DFT results

Compound & Space group & Functional & Result \\
\hline
Ca6NpO8 & Fm-3m, cubic & r2SCAN+U & sizes of spin moments (with spin-orbit coupling, Np) 2.44 μB; net spin moment (with spin-orbit coupling) 2.86 μB per formula unit \\
Fr2KMn2F7 & I4/mmm & r2SCAN+U & sizes of spin moments (with spin-orbit coupling, Mn) 4.21 μB \\
BiNiPtO6 & P42nm, tetragonal & r2SCAN+U & sizes of spin moments (with spin-orbit coupling, Ni) 1.68 μB; sizes of spin moments (with spin-orbit coupling, Pt) 0.24 μB \\
TlCuPu2S4 & Cmcm, orthorhombic & r²SCAN & sizes of spin moments (with spin-orbit coupling, Pu) 4.53 μB \\
Nb14VW & P4/mmm & r²SCAN & sizes of spin moments (with spin-orbit coupling, V) 1.72 μB \\
URhPO & P4/nmm, tetragonal & r²SCAN & sizes of spin moments (with spin-orbit coupling, U) 1.68 μB; net spin moment (with spin-orbit coupling) 2.06 μB per formula unit \\
CeBePuN3 & P21/m, monoclinic & r²SCAN & sizes of spin moments (with spin-orbit coupling, Ce) 0.64 μB; sizes of spin moments (with spin-orbit coupling, Pu) 3.59 μB; net spin moment (with spin-orbit coupling) 4.79 μB per formula unit \\
americium(III) iodide & R-3, rhombohedral & r2SCAN+rVV10 & sizes of spin moments (with spin-orbit coupling, Am) 5.92 μB; net spin moment (with spin-orbit coupling) 5.90 μB per formula unit \\
AmTeO5 & P-1, triclinic & r²SCAN & sizes of spin moments (with spin-orbit coupling, Am) 4.29 μB \\
V2Pt3 & I4/mmm & r²SCAN & sizes of spin moments (with spin-orbit coupling, V) 0.98 μB \\
BaBeUN3 & P21/m, monoclinic & r²SCAN & sizes of spin moments (with spin-orbit coupling, U) 0.81 μB \\
UIrPt4 & F-43m & r²SCAN & sizes of spin moments (with spin-orbit coupling, U) 1.26 μB; sizes of spin moments (with spin-orbit coupling, Ir) 0.72 μB; net spin moment (with spin-orbit coupling) 0.22 μB per formula unit \\
KNpSnCl6 & P-31c, trigonal & r2SCAN+rVV10 & sizes of spin moments (with spin-orbit coupling, Np) 3.56 μB; net spin moment (with spin-orbit coupling) 3.88 μB per formula unit \\
Ag3PuF8 & C2/m & r2SCAN+U & sizes of spin moments (with spin-orbit coupling, Pu) 3.41 μB; net spin moment (with spin-orbit coupling) 2.93 μB per formula unit \\
Ba5Pt2AlO11 & Pnma, orthorhombic & r²SCAN & sizes of spin moments (with spin-orbit coupling, Pt) 0.07 μB; net spin moment (with spin-orbit coupling) 0.38 μB per formula unit \\
K2Np2Se5 & Cmce & r2SCAN+rVV10 & sizes of spin moments (with spin-orbit coupling, Np) 2.93 μB; net spin moment (with spin-orbit coupling) 5.76 μB per formula unit \\
MnH2I4 & P-1, triclinic & r2SCAN+U+rVV10 & sizes of spin moments (with spin-orbit coupling, Mn) 4.61 μB \\
Co2Pt9Zn & P4/mmm & r²SCAN & sizes of spin moments (with spin-orbit coupling, Co) 2.27 μB; net spin moment (with spin-orbit coupling) 5.64 μB per formula unit \\
Cs2KPuCl6 & P21/c, monoclinic & r2SCAN+U & sizes of spin moments (with spin-orbit coupling, Pu) 4.55 μB; net spin moment (with spin-orbit coupling) 4.85 μB per formula unit \\
KIrAsO6 & P312 & r²SCAN & sizes of spin moments (with spin-orbit coupling, Ir) 0.93 μB; sizes of spin moments (with spin-orbit coupling, O) 0.16 μB \\
FrCr3Se3 & P63/m, hexagonal & r²SCAN & sizes of spin moments (with spin-orbit coupling, Cr) 3.25 μB \\
LiNpAsO & P4/nmm, tetragonal & r²SCAN & sizes of spin moments (with spin-orbit coupling, Np) 2.65 μB; net spin moment (with spin-orbit coupling) 2.88 μB per formula unit \\
SrBiMn2O6 & Cm, monoclinic & r2SCAN+U & sizes of spin moments (with spin-orbit coupling, Mn) 3.12 μB; net spin moment (with spin-orbit coupling) 6.99 μB per formula unit \\
MnInHfS3 & Cmcm, orthorhombic & r²SCAN & sizes of spin moments (with spin-orbit coupling, Mn) 3.77 μB; sizes of spin moments (with spin-orbit coupling, Hf) 0.15 μB \\
PbFe2Cl6 & C2/c & r2SCAN+U+rVV10 & sizes of spin moments (with spin-orbit coupling, Fe) 3.47 μB \\
V3TeI4Cl3 & Cm, monoclinic & r2SCAN+U+rVV10 & sizes of spin moments (with spin-orbit coupling, Te) 0.27 μB; net spin moment (with spin-orbit coupling) 6.04 μB per formula unit \\
CsNpPuCl6 & C2/c, monoclinic & r2SCAN+rVV10 & sizes of spin moments (with spin-orbit coupling, Np) 3.69 μB; sizes of spin moments (with spin-orbit coupling, Pu) 5.08 μB \\
Li3Cr2HfS6 & C2/m, monoclinic & r²SCAN & sizes of spin moments (with spin-orbit coupling, Cr) 3.07 μB \\
Ta2Fe & I4/mmm, tetragonal & r²SCAN & sizes of spin moments (with spin-orbit coupling, Ta) 0.25 μB; sizes of spin moments (with spin-orbit coupling, Fe) 1.80 μB; net spin moment (with spin-orbit coupling) 0.85 μB per formula unit \\
Ce4US10 & I4/m, tetragonal & r²SCAN & sizes of spin moments (with spin-orbit coupling, U) 1.57 μB; net spin moment (with spin-orbit coupling) 1.82 μB per formula unit \\
Ba3Mn2PuO9 & P-3m1, trigonal & r2SCAN+U & sizes of spin moments (with spin-orbit coupling, Mn) 3.47 μB; sizes of spin moments (with spin-orbit coupling, Pu) 2.16 μB; net spin moment (with spin-orbit coupling) 9.77 μB per formula unit \\
Yb3Re2O10 & C2/m, monoclinic & r²SCAN & sizes of spin moments (with spin-orbit coupling, Yb) 0.57 μB; net spin moment (with spin-orbit coupling) 1.70 μB per formula unit \\